Computed values

Within r²SCAN, the (110) surface plane of GaAl2N3 (space group Cmc21) is found to have a surface energy of 2.25 J/m².
Within r²SCAN, Sm3IrIn5 (space group P-62m) is found to have a volume of 25.4 Å³ per atom.
Within r2SCAN+rVV10, Cs2RbMg2Cl7 (space group I4/mmm) is found to have a density of 3.20 g/cm³, an energy above competing phases of 9 meV/atom and a cohesive energy of 3.60 eV/atom.
AgAu2Al3O6 (space group C2/m) was studied in r²SCAN, where its volume equals 11.1 Å³ per atom.
The (10-10) surface plane of La3Al5SiO14 (space group P3) was studied in r²SCAN, where its surface energy equals 1.26 J/m².
GeSi3C4 (space group I-42m) was studied in r2SCAN+rVV10, where its shear modulus equals 192 GPa and its Young's modulus equals 446 GPa.
The (011) surface plane of Cr3O5 (space group Cmcm) was studied in r²SCAN, where its work function equals 4.56 eV.
Ga3SbO6F2 (space group P-31c) was studied in G0W0 from r2SCAN (with r2SCAN's spin-orbit coupling added), where its computed least direct gap by G0W0 with spin-orbit coupling equals 5.68 eV and its computed excess of the least direct gap over the band gap by G0W0 with spin-orbit coupling equals 0.17 eV.
The (210) surface of Heusler TiMnCo2 (space group Fm-3m) was studied in r²SCAN, where its work function equals 4.03 eV.
Within r²SCAN, Pd4Hg5Sb (space group Cmmm) is found to have a shear modulus of 8 GPa and a Young's modulus of 23 GPa.
Within r²SCAN, Ra2CeOsO6 (space group Fm-3m) is found to have a shear modulus of 66 GPa and a Young's modulus of 172 GPa.
Within r²SCAN, CaReO4 (space group P21/c) is found to have a density of 6.00 g/cm³, an energy above competing phases of 13 meV/atom and a cohesive energy of 5.85 eV/atom.
Nb2GeN (space group Cmcm) was studied in r²SCAN, where its computed band gap equals 0.00 eV.
Within r²SCAN, the (10-110) surface plane of Hf5C3N2 (space group R-3m) (remark: on (1 0 −1 10), N next to Hf, H to C and Hf) is found to have a barrier to splitting adsorbed NH3 in r2SCAN of 0.78 eV and a transition-state energy for splitting NH3 in r2SCAN of -0.16 eV.
Ca9Fe2N8 (space group C2/m) was studied in r²SCAN, where its shear modulus equals 36 GPa and its Young's modulus equals 89 GPa.
Within r²SCAN, TiAl2Ge (space group Pmma) is found to have a volume of 15.9 Å³ per atom.
Mn2SnO6 (space group P-31m) was studied in r2SCAN+rVV10, where its bulk modulus equals 236 GPa.
Tl2Sc4N3 (space group P-3m1) was studied in r²SCAN, where its energy of formation equals -1.47 eV per atom.
Within r²SCAN, P at infinite dilution in WGe2 (tungsten digermanide) (space group Pnma) is found to have a heat of solution of P of -0.42 eV, a heat of solution of P at saturation of 0.43 eV, a change of volume by one atom of P of -3.1 Å³ and an excess of the heat at saturation over that from the element of 0.85 eV.
Within r²SCAN, interstitial He in Y2WC2 (space group C2/c) is found to have a change of the cell's net moment with one He atom added of 0.00 μB.
ordered Ba0.5Ca0.5F2 (space group I41/amd) (element: F, temperature: 800, vacancies: 0) was studied in PET-MAD corrected by r2SCAN+U, by classical dynamics, where its log10 of F's tracer diffusion coefficient (or its upper limit) at 800 K in the perfect crystal, in dynamics under a potential corrected by DFT equals -5.60 cm²/s and its log ionic conductivity of F (or its upper limit) at 800 K in the perfect crystal equals -0.30 log₁₀ of S/cm.
Within r²SCAN, Ca4Ta6O19 (space group I23) is found to have an energy of formation of -3.19 eV per atom.
Within r²SCAN, TiIrGe (space group F-43m) is found to have a density of 9.99 g/cm³, an energy above competing phases of 41 meV/atom, a cohesive energy of 5.96 eV/atom and a states at Fermi level of 0.96 per eV per atom.
The (111) surface plane of Ti3GeO8 (space group P4122) was studied in r²SCAN, where its surface energy equals 0.99 J/m².
KRhTe (space group P4/nmm) was studied in r2SCAN+rVV10 (remark: the magnetic order is undecided), where its net moment equals 0.00 μB per atom.
Within r²SCAN, the (100) surface plane of ordered HfGe0.5Si1.5 (space group Amm2) is found to have a surface energy of 1.44 J/m².
Within DD-r2SCANH with spin-orbit coupling, Li2Ba2SrCaSi2N6 (space group Cc) is found to have a computed band gap of 3.55 eV.
Within HSE, CaTh4(AsO4)6 (space group P1) is found to have a computed band gap of 6.16 eV.
The point defect H_i in spinel cadmium gallium oxide was studied in derived from HSE06, and from a hydrogen-like model (on r2SCAN's band mass), and from the study of a defect (r2SCAN, against HSE06's band edges), where its formation energy of H⁺ at hydrogen's donor level equals 1.97 eV.
Within r²SCAN, ordered In0.75Ga0.25N (space group Pmn21) is found to have an electronic permittivity by r2SCAN of 7.88.
Within r2SCAN+rVV10, Li2Pb2TeSe2 (space group R-3m) is found to have a net moment of 0.00 μB per atom.
The (010) surface plane of LiTaO2 (space group Cm) was studied in r²SCAN, where its ionization potential equals 2.70 eV.